Computed values

(101) face of α-cristobalite (SiO2) bearing 4.9 silicon–hydrogen bonds per square nanometer, reaction HfCl4 → HfCl3* + Cl* (opening one of the surface's Si-O bonds), slab cell with a surface area of 1.63 nm² by r2SCAN+rVV10 (remark: this method missed its lab check on barriers) => Ea from the adsorbed state 1.42 eV, transition-state energy relative to the separated reactants 1.04 eV